Sc₂Co₃Al, thin film exposing the (10-10) face, ~9 Å thick, indexed on the ordered crystal's axes, outermost Co replaced by Ir | HSE12s (remark: doubtful) | work function: 3.62 eV
YTeBr (space group Pmmn) | rVV10 | lowest optical phonon at the zone centre (negative if imaginary): 46.52 cm⁻¹
Cd₆S₅Se (space group P2/m), point defect Te_Se, sublattice concentration 1/4 | r²SCAN+D4 | substitution energy: 0.93 eV
Ag₂SiO₃ (space group Pmmn) | SevenNet-0 (machine-learned potential) | shear modulus (Hill average): 26.67 GPa | Young's modulus (Hill average): 72.92 GPa | highest zone-centre vibration of the computed cell: 996.7 cm⁻¹ | Poisson's ratio (Hill average): 0.367 | longitudinal speed of sound in a polycrystal: 4.571 km/s | transverse speed of sound in a polycrystal: 2.093 km/s